Calculated properties

α-quartz GeO2 in P3121, Hf on Ge's site, in its lowest form at each charge; HSE06 hybrid DFT (remark: the supercell may bias an open shell's anisotropy; not checked against measurements); slope of the formation energy with tensile biaxial strain in the (001) plane (charge +1, Fermi level at the valence band top): -43 meV/%; slope of the formation energy with tensile strain under uniaxial stress along [100] (charge +1, Fermi level at the valence band top, minimum over orientations): -36 meV/%; slope of the formation energy with tensile strain under uniaxial stress along [100] (charge +1, Fermi level at the valence band top, maximum over orientations): 18 meV/%
cation-deficient wurtzite Al₀.₇₅Sc₀.₂₅N with 2.08% of cation sites vacant to compensate Zr on 6.25% of cation sites, (0001) epitaxial film, -3% biaxial strain, alloy modeled by one Al₃₂Sc₁₂Zr₃N₄₈ SQS; r2SCAN+rVV10; density: 3.646 g/cm³; effective polar phonon frequency (perpendicular to c): 629 cm-1; effective polar phonon frequency (along c): 495 cm-1
gaseous TiH4, name: titanium tetrahydride; ωB97M-V without VV10//ωB97X-D3(BJ); dipole moment: 0.00 D
bare (110) face of molybdenum, MoCl5 adsorbed on a full inhibitor layer of benzaldehyde (bound by benzaldehyde → C7H5O* + ½ H2; 2.0 per nm²), surface cell area 1.54 nm²; transition-state theory on rev-vdW-DF2//r2SCAN+rVV10 (remark: not checked against measurements; with estimated vibrations); Arrhenius activation energy of molecular desorption (400 °C): 2.14 eV; log10 of the rate constant of molecular desorption in s⁻¹ (250 °C): -2.6; log10 of the rate constant of molecular desorption in s⁻¹ (400 °C): 2.0; log10 of the rate constant of molecular desorption in s⁻¹ (550 °C): 4.9